Calculated properties

According to TASK, a vacant Si site near the interface of SiO₂ on 4H-SiC(11-20) (2.3 Å into the 4H-SiC from interface 1, at a site bonded to 4 C) (remark: one site in one model; the defect moves or rebonds away from this site; the same calculation in HSE06 missed its lab check) has an Et − Ev (-1/-2), 4H-SiC of 1.37 eV.